DFT results

amorphous In-Ga-Zn oxide (In:Ga:Zn = 4:1:1), In atom (bonded to 6 O at 2.09 to 2.27 Å), defect-free, quenched sample 6
functional: LAK on r2SCAN geometries
remark: such values missed their lab check, which had only other elements; a learned potential made the glass
quadrupole coupling C_Q of ¹¹⁵In: 151 MHz

amorphous phase of In-Ga-Zn-O with 3:1:1 cation stoichiometry, In atom (bonded to 5 O and 2 H; to 6 O without the defect; 1.94 Å from the defect) at an O vacancy holding two H (charge 0; as two H on metals; the missing O was bonded to 3 In and 1 Zn; nearest metals In at 2.1 Å, In at 2.1 Å, Zn at 2.3 Å, In at 2.5 Å and Zn at 2.9 Å)
functional: DFT (r2SCAN)
remark: such values missed their lab check, which had only other elements; a learned potential made the glass
quadrupole coupling C_Q of ¹¹⁵In: -106 MHz
field-gradient asymmetry η: 0.62